## trigonal HfSnS4 (P-3m1)
rev-vdW-DF2 results
mean atomic volume: 22.7 A^3/atom

## rhombohedral MgCd5Te6 (R3)
GGA-PBEsol results
remark: doubtful
orientationally averaged electronic relative permittivity εr,∞: 7.940
polarization-averaged long-wavelength refractive index: 2.818

## tetragonal ScMnPt2 (I4/mmm)
RPA@PBEsol results
remark: doubtful: it includes the strain energy of another functional's geometry
formation enthalpy: -0.96 eV per atom

## rhombohedral InGa2B2Bi5 (R3m), cell parameters taken from InGa2B2Sb5
HSE12s results
calculated VBM–CBM gap: 0.00 eV

## trigonal LaSc2LuO6 (P3m1), cell parameters taken from LaY2LuO6
r²SCAN results
lowest zone-centre optic mode frequency (negative when imaginary): 48.78 cm⁻¹
orientationally averaged electronic relative permittivity εr,∞: 4.486
polarization-averaged long-wavelength refractive index: 2.118
birefringence Δn (ne − no): -0.037

## orthorhombic MoGaO4 (Cmmm)
PET-OMat-S (machine-learned potential) results
remark: doubtful: it relaxed to a cell whose proportions differ from the given one's by over 8%
bulk elastic modulus: 199 GPa

## rhombohedral Fe2BiNbO6 (R3)
optB86b-vdW+U results
net spin moment: 0.80 μ_B/atom

## B2 MnRh, biaxial ε∥ = +1.6%, (110) plane
CHGNet 0.3.0 (machine-learned potential) results
remark: without LO-TO splitting
top zone-centre optical mode: 118 cm⁻¹